Ge4Si in C2/m, No. 12, substitutional As impurity at the Si site (As_Si), 16.7% As-doped by DFT (r2SCAN) => cell length a 13.23 Å, lattice constant b 4.000 Å, cell parameter along the c axis 9.768 Å, average distance from the impurity site to the 4 nearest atoms 2.502 Å, lattice volume change on a per-atom basis 1.277 %
CdAl4O7 in C2/c, Hg substituting for Al (site 2 of 2), 6.25% Hg by DFT (r2SCAN) => net spin magnetisation per cell 1.001 Bohr magnetons, largest local magnetic moment (spin contribution) 0.185 Bohr magnetons
Ga3Al2P2As3 in Imm2, No. 44, (100) face, 6.0 Å thick by DFT (PBE) => valence band maximum below the vacuum level 5.3 eV
WP in I41md, (110) surface, 3.4 Å film by WC => average DOS within approximately ±0.2 eV of the Fermi level 1.052 states/eV per atom
YCo2Au2As2 in Pm by PET-OMat-S (machine-learned potential) => formation energy -0.3 eV per atom
Li2TaNbO6 in R3, No. 146, neutral O self-interstitial (O_i), cell size N_atoms = 40 by DFT (PBEsol) => max. displacement of host atoms 0.776 Å
ZrSiC2 in R3m by PET-OMat-S (machine-learned potential) (remark: doubtful: the cell is unstable against strain in DFT) => elastic modulus C44 22.46 GPa, ν_VRH 0.342, polycrystalline longitudinal elastic wave velocity v_l 7.156 km s⁻¹, v_t (polycrystal) 3.508 km s⁻¹, Debye characteristic temperature from elastic data 492.1 K
SrMg2Bi2 in P-3m1, Sn substituting for Bi, 25% Sn by DFT (PBEsol) => cell length a 4.753 Å, cell parameter along the c axis 7.951 Å, average distance from the impurity site to the 4 nearest atoms 2.912 Å, lattice volume change on a per-atom basis -0.828 %
2H-tungsten telluride by r²SCAN+rVV10 => theoretical minimum direct band gap 1.092 eV
Sc3AlO6 in R3, No. 146, neutral F interstitial (F_i), cell size N_atoms = 40 by DFT (PBEsol) => theoretical widest gap in the density of states around E_F 4.084 eV, theoretical energy of the lowest unoccupied state relative to the highest occupied state 0.000 eV
Si5C in Imm2, No. 44, (100) face, 7.1 Å thick by DFT (PBE) (remark: doubtful: it includes the strain energy of another functional's geometry) => E_surf 1.3 J/m^2
Al2Ga2AsPSb2 in Pm, Si substituting for Al (next to 1 As and 3 Sb), 12.5% Si by rev-vdW-DF2 => theoretical energy of the lowest unoccupied state relative to the highest occupied state 0.000 eV
CoCrSi2 in P21, No. 4, (001) face, 4.5 Å thick by PET-OMat-S (machine-learned potential) => E_surf 2.1 J/m^2
InAl3AsPSb2 in Pmm2, S substituting for As, 1 in 4 by DFT (r2SCAN) => energy of substitution 0.6 eV
InGaSe2 in P3m1, No. 156, neutral missing Se atom (v_Se) (site 1 of 6), 36-site supercell, all Δμ = 0 relative to the elemental phases by r²SCAN+D3(BJ) => formation energy 3.5 eV
aluminum arsenide, (110) face, 14.1 Å thick by DFT (r2SCAN) => average nearest-neighbour interatomic distance 2.442 Å, geometric slab thickness excluding atomic radii 12.48 Å, minimum distance between any two atoms 2.418 Å
VWCN in R3m, No. 160 by DFT (PBE) => average DOS within approximately ±0.4 eV of the Fermi level 0.493 states/eV per atom
In2AlAsSb2 in Imm2, No. 44 by PET-OMAD-S (machine-learned potential) => mean atomic volume 30 Å³/atom
Zr3Si5C8 in P-4, Al substituting for Si (site 4 of 4), 1 in 10 by DFT (PBE) (remark: doubtful: it includes the strain energy of another functional's geometry) => energy of substitution 0.9 eV
chalcopyrite ZGP in I-42d, No. 122, (110) face, 5.8 Å thick by PBE+D3(BJ) => valence band maximum below the vacuum level 5.4 eV
Y3In2Al2GaN8 in Cm, No. 8 by PET-OMAD-S (machine-learned potential) => compression modulus 152 GPa
Rb2KAsCl3F3 in Fmm2, No. 42 by DFT (r2SCAN) => harmonic average of the effective mass of holes over crystal directions 3.707 m₀
NaLiS3 in Cmc21, No. 36 by MACE-MPA-0 (machine-learned potential) => G_VRH 6.35 GPa, modulus of elasticity (Hill average) 17.18 GPa, Γ-point frequency of the computational cell's topmost phonon branch 446.3 cm^-1, ν_VRH 0.353, polycrystalline longitudinal elastic wave velocity v_l 3.817 km s⁻¹, v_t (polycrystal) 1.817 km s⁻¹
Pd in Fm-3m, (111) surface, 11.2 Å film by PW91 (remark: doubtful: it includes the strain energy of another functional's geometry) => E_surf 1.2 J/m^2 [measured: Pd (fcc, Fm-3m): mean surface energy = 2.1 J/m²]
Nb12Al2GaSn in Fm-3 by WC (remark: doubtful: it includes the strain energy of another functional's geometry) => ΔE_mix vs. Pm-3 Nb6AlGa and Pm-3 Nb6AlSn -0.909 meV per atom
CdZnTe2 in P3m1, (11-20) surface, 4.5 Å film by DFT (PBE) => E_vac − E_CBM 3.2 eV
Mo2Ga5 in P4/mbm, No. 127, (100) face, 4.6 Å thick by DFT-LDA (remark: doubtful: it includes the strain energy of another functional's geometry) => E_surf 1.6 J/m^2
C in C2/m, neutral C vacancy (site 2 of 2), 36-atom cell by rev-vdW-DF2 => mean radial displacement of the defect's first coordination shell (positive outward) 0.047 Å, max. displacement of host atoms 0.092 Å
Pt4Au in C2/m, No. 12 by DFT (PBE) => cell length a 4.877 Å, lattice constant b 2.815 Å, cell parameter along the c axis 11.79 Å, theoretical density 20.24 g/cc, average nearest-neighbour interatomic distance 2.809 Å, mean bond length at the Au site for 12-fold coordination 2.858 Å
Al3InP2Sb2 in Cm, No. 8, (010) face, 6.3 Å thick by DFT (PBE) => average nearest-neighbour interatomic distance 2.467 Å, geometric slab thickness excluding atomic radii 4.980 Å, minimum distance between any two atoms 2.322 Å
TiHfCN in R3m, No. 160, substitutional Ta impurity at the Hf site (Ta_Hf), 1 out of 7 by PET-MAD-S 1.6 (machine-learned potential) => energy of substitution 1.1 eV
HfSSe in P21/m, No. 11, freestanding sheet, 3L by rev-vdW-DF2 => E_vac − E_CBM 5.2 eV